reaction Ru(C6H6)(tmm)(g) + 4 CH3CH2OH(g) → Ru(s) + 4 CH3CHO(g) + 5 C2H4(g), tmm: trimethylenemethane by ωB97M(2) with measured sublimation enthalpies (remark: the same calculation in ωB97M-V missed its lab check) => enthalpy of reaction at 298 K 3.14 eV
reaction Mo(PhMe)2(g) + 22 (CH3)2NNH2(g) → Mo(s) + 22 HN(CH3)2(g) + 14 HCN(g) + 8 NH3(g) by ωB97M(2) with measured sublimation enthalpies (remark: the same calculation in ωB97M-V missed its lab check) => enthalpy of reaction at 298 K -9.06 eV